gaseous ZrF(OH)⁻, doublet, anion of: fluoro(hydroxo)zirconium by ωB97X-D3(BJ) => Zr-F distance 1.986 Å, Zr-O distance 1.977 Å, F-Zr-O angle 162 degrees
monoclinic indium gallium zinc oxide (InGaZnO<sub>4</sub>) in P2/m, F in an interstitial position paired with F in an interstitial position (F<sub>i</sub>–F<sub>i</sub>), cation-ordered supercell, global-minimum configuration found per charge state by HSE06 (remark: not checked against measurements) => relaxation volume (charge 0) 18.4 Å³, slope of the formation energy with tensile biaxial strain in the (001) plane (charge 0) -303 meV/%, slope of the formation energy with tensile strain under uniaxial stress along [100] (charge 0) -50 meV/%
interstitial Al impurity in hydrogenated silicon carbonitride dielectric (amorphous SiCN:H, [H] = 39 at.%), q = +3, E<sub>F</sub> = E<sub>g</sub>/2 above the VBM, average of the lowest-energy sites of all cells by PBEsol on r2SCAN geometries (remark: not checked against measurements; the glass is a bond-switching model; the glass settled further in some cells) => solution energy (against bulk Al) 4.49 eV, solution energy (against a free Al atom) 0.68 eV
gas-phase dissociative ionization e⁻ + SnCpCl3 → SnCpCl2 + Cl⁺ + 2 e⁻ by r2SCAN-D4//ωB97X-D3(BJ) (remark: not checked against measurements) => thermochemical threshold energy at 0 K 16.50 eV
bare TiN(100), recoil ejection of N from the surface, kick along the outward normal to the N atom, which has 5 N-Ti bonds to the surface and is outermost, 0.71 nm² cell at 0 K, one trajectory after a recoil of 9.635 eV by r2SCAN molecular dynamics => gain in potential energy (at 4.76 fs) 0.97 eV, gain in potential energy (at 9.96 fs) 2.94 eV, gain in potential energy (at 14.99 fs) 4.79 eV, gain in potential energy (at 22.7 fs) 6.79 eV, gain in potential energy (at 33.5 fs) 8.10 eV, gain in potential energy (at 45.77 fs) 8.42 eV
2H-WS2 in P63/mmc, Si on W's site by DD-RSH-CAM => highest stable charge 0.00 e, lowest stable charge -2 e
the gas-phase ion-pair formation e⁻ + Ag(C2H4) → Ag⁻ + C2H4⁺ + e⁻ by B2GP-PLYP-D3(BJ)//ωB97X-D3(BJ) (remark: not checked against measurements) => thermochemical threshold energy at 0 K 9.25 eV
monoclinic hafnium dioxide, Zr incorporated on the Hf sublattice (Zr<sub>Hf</sub>), charge -1, spin 1/2, about C1 symmetry, nucleus: Hf with 7 O at 2.05 to 2.25 Å, 5.77 Å from the atom with the most spin by r2SCAN on HSE06 geometries => net spin on the atom (in its Voronoi cell) 0.007 electrons